Calculated properties

Calculations on gaseous CH2Cl⁺ (singlet, cation of: chloromethyl radical) with ωB97X-D3(BJ) yield an E_ZPE of 0.692 eV. With scalar-relativistic r2SCAN, we obtain for an isolated neutral O–Hg atom pair (collision treated classically, repulsive wall only, lowest state found, as a function of relative translational energy) (remark: not checked against measurements) a momentum-transport cross section for collisions at 100 eV of 3.12 Å², a momentum-transport cross section for collisions at 300 eV of 1.91 Å², a momentum-transport cross section for collisions at 1000 eV of 0.991 Å² and a momentum-transport cross section for collisions at 3000 eV of 0.480 Å². Calculations on the gas-phase dissociation Rh(NMe2)2⁺ → Rh(NMe2)⁺ + NMe2 with ωB97M-V//ωB97X-D3(BJ) (remark: not checked against measurements; a ground state's spin is unsure; spin-contaminated) yield a reaction energy for dissociation at 0 K of 2.47 eV. With PBEsol on r2SCAN+rVV10 geometries, we obtain for rutile-type TiO2 with 1 La and 1 Sb substituted on the Ti sublattice per 8-formula-unit cell (energetically most favorable arrangement found, stress-free (C2), referred to the ideal rutile cell with a ≤ b) (remark: not checked against measurements; the rutile cell is partly reconstructed; functionals give different forms of the rutile cell) a ⟨Z*aa⟩ of Ti of 5.34 e, an average Born dynamical charge of Ti along b of 5.34 e, an avg. Ti Born effective charge (BEC, cc component) of 5.87 e, a ⟨Z*aa⟩ of Sb of 5.35 e, an average Born dynamical charge of Sb along b of 5.35 e and an avg. Sb Born effective charge (BEC, cc component) of 5.40 e. With transition-state theory on r2SCAN+rVV10, we obtain for one N2 molecule in Si40O40N18C10H14 model of amorphous SiOCN with 11 at.% hydrogen (at one cell's bottleneck, in a ring of 8 Si, 1 C, 2 N and 5 O atoms, centred 2.14 Å from the nearest atom of the undisturbed glass, closest contact N to H 2.38 Å) (remark: not checked against measurements; the glass is a bond-switching model; for the intact gas, which may also react with the glass; uncertain by an order of magnitude or more; a real film may be far more permeable) a log₁₀ gas permeability in mol·m/(m²·s·Pa), that cell, dilute limit, 25 °C of -20.9, a log₁₀ gas permeability in mol·m/(m²·s·Pa), that cell, dilute limit, 200 °C of -18.7 and a log₁₀ gas permeability in mol·m/(m²·s·Pa), that cell, dilute limit, 400 °C of -17.5. Calculations on the reaction Zr(CH3NCH2)* → Zr* + CH3NCH2* on Si-terminated ZrSi2(021) (axes c < a < b) with harmonic transition-state theory on rev-vdW-DF2 (remark: this method missed its lab check on barriers) yield a decadic logarithm of the forward rate coefficient in s⁻¹ at 200 °C of 0.6, a decadic logarithm of the forward rate coefficient in s⁻¹ at 300 °C of 2.6, a decadic logarithm of the forward rate coefficient in s⁻¹ at 400 °C of 4.1 and a log10(k_rev/s⁻¹) at 300 °C, per site at unit coverages of 5.1. Calculations on Lu2Pd2Pb in No. 127 (crystal structure from r2SCAN) with LAK + Boltzmann transport with a constant relaxation time (remark: the same calculation in r2SCAN missed its lab check on Hall coefficients for a constant mean free path) yield a low-field ordinary Hall constant at 295 K for a field applied along the a direction (positive if hole-like) of 1.66 ×10⁻¹⁰ m³/C, a RH (ordinary, B → 0, B ∥ c, T = 295 K, negative if electron-like) of -0.984 ×10⁻¹⁰ m³/C and a direction-averaged ordinary low-field Hall coefficient RH at 295 K (negative for electrons) of 0.781 ×10⁻¹⁰ m³/C. With HISS, we obtain for an interstitial O2 molecule in a-InGaZnO of composition In:Ga:Zn = 1:3:2 (at a site beside a void where it rests at charge 0 as a triplet O2 molecule, with O bonded to In at 2.39 Å, and O bonded to Zn at 2.41 Å, Fermi level at the conduction band minimum, against O2 gas) (remark: a learned potential made the glass; not checked against measurements, and a related check on crystals missed; without dispersion; one site in one model) a defect formation energy E^f[X^q] for q = 0 of 1.73 eV, a defect formation energy E^f[X^q] for q = -1 of -0.05 eV and a defect formation energy E^f[X^q] for q = -2 of -1.21 eV.